First-principles data

According to DFT-r2SCAN, orthorhombic La2MnScSe5 (space group Cmc2_1, No. 36) has a per-atom electron population of the occupied La(5d) states of 1.8, a per-atom electron population of the occupied La(4f) states of 0.2, a mean energy of the filled lanthanum 4f states measured from the Fermi level of -3.01 eV, a per-atom electron population of the occupied Mn(3d) states of 5.4, a mean energy of the filled manganese 3d states measured from the Fermi level of -4.19 eV and a per-atom electron population of the occupied Sc(3d) states of 1.7.